Computed values

According to r²SCAN, LiCdAuSn (F-43m) (on the lattice of LiInAuSn) (remark: doubtful) has a ⟨v_F⟩ of 10.35 10⁵ m/s.
According to PET-OMat-S (machine-learned potential), Pd2Au3In2Ge3 (P2/m, no. 10) has a wavenumber of the lowest-lying optical phonon at the Brillouin zone centre (negative if imaginary) of -25.32 1/cm.